Calculated properties

- Ca10CuAg in #139, -1.2% isotropic strain within the (110) plane: r2SCAN near-Fermi-level density of states (DOS, window half-width ≈ 0.4 eV) 0.963 states/eV per atom, strain energy 1.486 meV/atom, ⟨σ∥⟩ (tension positive) -0.572 GPa
- Ti4N in #221: OFR2 near-Fermi-level density of states (DOS, window half-width ≈ 0.4 eV) 0.984 states/eV per atom
- NbTa5 in Cmmm: BEEF-vdW near-Fermi-level density of states (DOS, window half-width ≈ 0.4 eV) 1.395 states/eV per atom
- YAg2Si2 in Fmmm: PBEsol near-Fermi-level density of states (DOS, window half-width ≈ 0.4 eV) 0.227 states/eV per atom
- HfTaTi3Ir in #160: r2SCAN+rVV10 near-Fermi-level density of states (DOS, window half-width ≈ 0.4 eV) 0.934 states/eV per atom
- Ag3Y6Al2In in #71, using the Mg3Y6Al2In cell parameters: rev-vdW-DF2 near-Fermi-level density of states (DOS, window half-width ≈ 0.4 eV) 0.791 states/eV per atom
- Hf4NbMoC6 in #12: r2SCAN+SOC near-Fermi-level density of states (DOS, window half-width ≈ 0.4 eV) 0.251 states/eV per atom
- Pd3TeS5 in Cm: vdW-DF-cx near-Fermi-level density of states (DOS, window half-width ≈ 0.4 eV) 0.390 states/eV per atom
- Sc3Co2Zn in #123: PBEsol+SOC near-Fermi-level density of states (DOS, window half-width ≈ 0.4 eV) 0.647 states/eV per atom, maximum atom-resolved spin moment 0.000 μB
- MnFe2Sn3 in #65: mBEEF near-Fermi-level density of states (DOS, window half-width ≈ 0.4 eV) 0.553 states/eV per atom, near-EF spin polarization -9.66 %, maximum atom-resolved spin moment 3.297 μB
- TiNb5 in #187: PBEsol near-Fermi-level density of states (DOS, window half-width ≈ 0.4 eV) 1.146 states/eV per atom, ω_max(Γ) of the simulation cell 267.5 1/cm
- TiNb5N6 in #189: LDA near-Fermi-level density of states (DOS, window half-width ≈ 0.4 eV) 0.304 states/eV per atom